First-principles data

Crystal & Case & Functional & Remark & Result \\
\hline
near-interface V_Ga, fully strained (pseudomorphic) Al$_{0.5}$Ga$_{0.5}$N on GaN(0001) & interface 1 between Ga-polar GaN (0001) and Al$_{0.5}$Ga$_{0.5}$N, 6.2 Å into the GaN, site with 4 N bonds, ε$_{F}$ at VBM of GaN, α-Ga reference & HISS & one site in one model; the defect moves or rebonds away from this site; a hybrid's energy for a metal is a doubtful reference; not checked against measurements & formation energy of the +4 charge state 4.42 eV; formation energy of the +3 charge state 4.96 eV; formation energy of the +2 charge state 6.35 eV \\
In_Si close to the interface of the a-SiO$_{2}$/a-InGaZnO$_{4}$ heterostructure, model no. 2 & 0.3 Å into the amorphous SiO2 from interface 1, at a site bonded to 4 O, Fermi level at the VBM of amorphous InGaZnO4, against tetragonal In and Si & HISS & one site in one model; includes a wider rearrangement of the stack; not converged with the cell's size; a hybrid's energy for a metal is a doubtful reference; not checked against measurements & formation energy of the +1 charge state 5.81 eV \\
O interstitial near the amorphous Al$_{2}$O$_{3}$/amorphous In$_{3}$GaZn$_{2}$O$_{8}$ interface & 2.7 Å into the amorphous In3GaZn2O8 from interface 1, bonded to 1 In + 1 O + 1 Zn at charge +1, bonded to 2 Ga + 1 In at charge -2, Fermi level at the VBM of amorphous In3GaZn2O8, against O2 molecules & HISS & one site in one model; the defect moves or rebonds away from this site; not converged with the cell's size; not checked against measurements & formation energy of the 0 charge state 0.85 eV \\
Al$_{2}$O$_{3}$/GaN(0001) with O_N near the interface & 6.1 Å into the GaN from interface 2, the N face, (000-1), of GaN against Al2O3, at a site bonded to 4 Ga, Fermi level at the VBM of GaN, against O2 molecules and N2 molecules & HSE & one site in one model; not checked against measurements & formation energy of the +1 charge state -4.09 eV \\
atomic H adsorbed on Ni/Si-terminated NiSi(111) precovered with 1.9 Me-amd per nm² & 1.54 nm² cell, Me-amd: N,N'-dimethylacetamidinate & optB88-vdW//rev-vdW-DF2 & the same calculation in rev-vdW-DF2 missed its lab check on clean surfaces; the search may have missed a lower arrangement of the layer & formation energy relative to H$_{2}$(g) -0.56 eV \\
BH2 adsorbed on Mo(321) precovered with 7.2 Cl per nm² & 1.11 nm² cell & rev-vdW-DF2 & this method missed its lab check on clean surfaces; the layer rearranges into a higher form than its reference, and a lower one may exist & formation energy relative to BH$_{3}$(g) and H$_{2}$(g) -2.26 eV; weakening of adsorption relative to the clean surface (positive if weaker) 0.49 eV \\
V_O near an interface of Hf$_{0.5}$Zr$_{0.5}$O$_{2}$/SiO$_{2}$/Si(001) & 3.6 Å into the amorphous Hf0.5Zr0.5O2 from interface 2, the first interface of SiO2 with Hf0.5Zr0.5O2, at a site bonded to 1 Hf + 3 Zr, Fermi level at the VBM of Si, against O2 molecules & HSE & one site in one model; the defect moves or rebonds away from this site; not converged with the cell's size; a lower structure may be missing; not checked against measurements & formation energy of the +2 charge state 2.81 eV \\
Si on Al's site near the interface of Al2O3 on Si(001) & 3.6 Å into the amorphous Al2O3 from interface 2, the lower (001) face of Si against Al2O3, at a site bonded to 4 O, Fermi level at the VBM of Si, against Si and fcc Al & HSE & one site in one model; includes a wider rearrangement of the stack; a hybrid's energy for a metal is a doubtful reference; not checked against measurements & formation energy of the +1 charge state -0.57 eV \\
AlH(CH$_{3}$) on NiAl(110) (Al/Ni termination) precovered by N,N′-dimethylacetamidinate at 3.0 per nm² & 1.64 nm² cell, Me-amd: N,N'-dimethylacetamidinate & r²SCAN+rVV10//rev-vdW-DF2 & the same calculation in rev-vdW-DF2 missed its lab check on clean surfaces & formation energy from bulk Al and gaseous CH$_{4}$ -0.65 eV \\
adsorbed CH$_{3}$NHC on Co/Si-terminated CoSi$_{2}$(110) & - & RPBE//rev-vdW-DF2 & the same calculation in rev-vdW-DF2 missed its lab check & E$_{form}$ (ref. CH$_{4}$(g), NH$_{3}$(g), H$_{2}$(g)) 3.01 eV \\
interstitial O in amorphous In-Zn oxide (In:Zn = 1:5) & at a site where it rests at charge 0 as a peroxide ion, with O bonded to In at 2.16 Å, In at 2.21 Å, and O bonded to Zn at 1.97 Å, Zn at 2.00 Å, Fermi level at the conduction band minimum, against ½O2 & r²SCAN & a learned potential made the glass; not checked against measurements, and a related check on crystals missed; a single hole may be bound too weakly; one site in one model; includes a lasting rearrangement of the glass; a lower form of another sort isn't counted & energy required to form the defect in charge state -1 -0.15 eV \\
SiHI2 adsorbed on Si-terminated Mo3Si(110) precovered with 14.8 F per nm² & 1.35 nm² cell & r²SCAN+rVV10//rev-vdW-DF2 & the same calculation in rev-vdW-DF2 missed its lab check on clean surfaces; the surface itself rearranges; the layer rearranges into a higher form than its reference, and a lower one may exist; the layer has a lower arrangement that the search missed; may include a further rebuilding of the surface & E$_{form}$ (ref. HI(g), SiH$_{4}$(g), H$_{2}$(g)) -1.69 eV \\
interstitial O in amorphous In-Zn oxide (In:Zn = 5:1) & at a site where it rests at charge 0 as a peroxide ion, with O bonded to Zn at 1.98 Å, Zn at 2.05 Å, In at 2.22 Å, and O bonded to Zn at 2.01 Å, In at 2.42 Å, In at 2.44 Å, Fermi level at the conduction band minimum, against ½O2 & DD-PBE0 & a learned potential made the glass; not checked against measurements, and a related check on crystals missed; one site in one model; includes a lasting rearrangement of the glass & energy required to form the defect in charge state -2 -0.86 eV \\
Ir(CH2CHCH) adsorbed on Si-terminated IrSi(011) (axes b < a < c) precovered with 2.5 Cl per nm² & 1.57 nm² cell & r²SCAN+rVV10//rev-vdW-DF2 & the same calculation in rev-vdW-DF2 missed its lab check on clean surfaces & formation energy, ΔE$_{form}$, using solid Ir, CH$_{4}$ gas and H$_{2}$ gas as references 3.35 eV; weakening of adsorption relative to the clean surface (positive if weaker) -0.05 eV \\
atomic H adsorbed on Al/Co-terminated CoAl(110) precovered with 13.2 Al per nm² & 0.91 nm² cell & r²SCAN+rVV10//rev-vdW-DF2 & the same calculation in rev-vdW-DF2 missed its lab check on clean surfaces; the surface itself rearranges; the slab's lower magnetic state isn't used & formation energy relative to H$_{2}$(g) -0.46 eV; weakening of adsorption relative to the clean surface (positive if weaker) 0.39 eV \\
adsorbed cyclo-CH$_{2}$CHCHCHCHCH on the (100) surface of rhodium & - & rev-vdW-DF2 & this method missed its lab check & formation energy relative to CH$_{4}$(g) and H$_{2}$(g) 3.75 eV \\
interstitial C near the interface of nitrided SiO2 on 4H-SiC(11-20) & 0.1 Å into the amorphous SiO2 from interface 2, bonded to 1 H + 1 N + 1 Si at charge +2, bonded to 1 O + 2 Si at charge -2, Fermi level at the VBM of 4H-SiC, against graphite & r²SCAN & one site in one model; includes a wider rearrangement of the stack; its rebonding leaves an atom further out short of a bond; not checked against measurements & formation energy of the -1 charge state 6.75 eV \\
CHCHCCHO on the (100) surface of iridium & - & optB88-vdW//rev-vdW-DF2 & the same calculation in rev-vdW-DF2 missed its lab check & E$_{form}$ (ref. CH$_{4}$(g), H$_{2}$O(g), H$_{2}$(g)) 3.10 eV \\
adsorbed H atom on the Si-terminated (011) surface of PtSi (cell axes b < a < c) carrying 7.6 preadsorbed Pt per nm² & lateral cell area: 1.58 nm² & optB88-vdW//rev-vdW-DF2 & the same calculation in rev-vdW-DF2 missed its lab check on clean surfaces; the surface itself rearranges; the layer rearranges into a lower form than its reference & formation energy relative to H$_{2}$(g) -0.56 eV; weakening of adsorption relative to the clean surface (positive if weaker) 0.08 eV \\
F interstitial near the amorphous Al$_{2}$O$_{3}$/amorphous InGaZnO$_{4}$ interface & 0.2 Å into the amorphous Al2O3 from interface 1, bonded to 2 Al at charge +1, bonded to 3 Al at charge -1, Fermi level at the VBM of amorphous InGaZnO4, against F2 molecules & HISS & one site in one model; includes a wider rearrangement of the stack; not checked against measurements & formation energy of the 0 charge state -0.71 eV \\
Hf on Si's site near the interface of pseudomorphic Si0.75Ge0.25 on Si(001) & 2.0 Å into the Si from interface 1, at a site bonded to 4 Si, Fermi level at the VBM of Si0.75Ge0.25, against hcp Hf and Si & r²SCAN & one site in one model; not checked against measurements & formation energy of the 0 charge state 2.39 eV \\
Ta(HI)(NH)I$_{4}$ adsorbed on the N termination of epsilon-TaN(10$\bar{1}$1) & - & optB88-vdW//rev-vdW-DF2 & the same calculation in rev-vdW-DF2 missed its lab check; some starts fell apart, so it may be short-lived & formation energy ΔE$_{f}$ with respect to solid tantalum and gaseous HI, NH$_{3}$ and H$_{2}$ -7.52 eV \\
Si adatom on Ru(0001) precovered with 11.8 Si atoms per nm² & lateral cell area: 1.02 nm² & rev-vdW-DF2 & this method missed its lab check on clean surfaces; the layer has a lower arrangement that the search missed & formation energy relative to SiH$_{4}$(g) and H$_{2}$(g) -0.78 eV; weakening of adsorption relative to the clean surface (positive if weaker) 0.47 eV \\
AlCp adsorbed on Al-terminated D023-ZrAl3(110) & - & RPBE//rev-vdW-DF2 & the same calculation in rev-vdW-DF2 missed its lab check & formation energy (against AlCp(g)) -1.19 eV; formation energy, ΔE$_{form}$, using solid Al, CH$_{4}$ gas and H$_{2}$ gas as references 6.04 eV \\
O interstitial adjacent to the As-terminated In$_{0.5}$Ga$_{0.5}$As(001)/Al$_{2}$O$_{3}$ interface & 8.6 Å into the In0.5Ga0.5As from interface 1, the upper As-terminated (001) face of In0.5Ga0.5As against Al2O3, bonded to 1 As + 1 Ga at charge 0, bonded to 2 Ga + 2 In at charge -2, Fermi level at the VBM of In0.5Ga0.5As, against O2 molecules & r²SCAN & one site in one model; not checked against measurements & formation energy of the 0 charge state -1.26 eV \\
Mo((CH3)3CN)2 adsorbed on Si-terminated Mo5Si3(110) & - & rev-vdW-DF2 & this method missed its lab check & formation energy ΔE$_{f}$ with respect to solid molybdenum and gaseous CH$_{4}$, NH$_{3}$ and H$_{2}$ 4.30 eV \\
Hf(cyclo[CCHCHCHCH])Cp(NH) adsorbed on Hf/N-terminated HfN(100) & - & rev-vdW-DF2 & this method missed its lab check & formation energy ΔE$_{f}$ with respect to solid hafnium and gaseous CH$_{4}$, NH$_{3}$ and H$_{2}$ 6.75 eV \\
N-on-O substitutional defect near the amorphous HfO$_{2}$/amorphous InGa$_{3}$Zn$_{2}$O$_{8}$ heterointerface & 1.9 Å into the amorphous HfO2 from interface 1, at a site bonded to 3 Hf + 1 Zn, Fermi level at the VBM of amorphous InGa3Zn2O8, against N2 molecules and O2 molecules & HSE & one site in one model; not checked against measurements & formation energy of the 0 charge state 5.37 eV; formation energy of the -1 charge state 7.49 eV \\
near-interface O interstitial in the o-HfO$_{2}$(100)/a-SiO$_{2}$ stack & 1.2 Å into the amorphous SiO2 from interface 1, bonded to 2 O at charge +2, bonded to 1 Hf + 1 Si at charge -2, Fermi level at the VBM of orthorhombic HfO2, against O2 molecules & HSE & one site in one model; not checked against measurements & formation energy of the 0 charge state 0.95 eV; formation energy of the -1 charge state 3.68 eV \\
Ti(NH2)Cp2 adsorbed on N/Ti-terminated TiN(100) & - & optB88-vdW//rev-vdW-DF2 & the same calculation in rev-vdW-DF2 missed its lab check & formation energy ΔE$_{f}$ with respect to solid titanium and gaseous CH$_{4}$, NH$_{3}$ and H$_{2}$ 7.65 eV \\
F on O's site in amorphous In-Ga oxide (In:Ga = 1:1) & mean over sites, Fermi level at the conduction band minimum, against ½F2 and ½O2 & HISS & a learned potential made the glass; not checked against measurements; some sites trap no further electrons & energy required to form the defect in charge state +1 -0.41 eV \\
CH$_{3}$CHCHC on η2-CuAl(001), Al/Cu termination, axes chosen so that b < c < a & - & r²SCAN+rVV10//rev-vdW-DF2 & the same calculation in rev-vdW-DF2 missed its lab check & formation energy relative to CH$_{4}$(g) and H$_{2}$(g) 4.83 eV \\